At the DFT (PBEsol) level, Hg2STe (space group P3m1, #156) shows a GH of 13.71 GPa, a Young's modulus (Voigt–Reuss–Hill average) of 37.54 GPa, an elastic tensor component C11 of 66.40 GPa, an elastic tensor component C12 of 40.74 GPa, an elastic tensor component C13 of 34.28 GPa and an elastic tensor component C33 of 77.46 GPa.
According to PET-OMat-S (machine-learned potential), HfSiC2 (space group P3m1) has a GH of 54.48 GPa, a Young's modulus (Voigt–Reuss–Hill average) of 146.4 GPa, an elastic tensor component C11 of 258.1 GPa, an elastic tensor component C12 of 88.03 GPa, an elastic tensor component C13 of 117.5 GPa and an elastic tensor component C33 of 249.0 GPa.